Calculated properties

ordered Al₀.₅Ga₀.₅B₂ (space group Immm, No. 71) | PET-OMAD-S (machine-learned potential) | mixing enthalpy with respect to P6/mmm AlB₂ and P6/mmm GaB₂ 22.20 meV/atom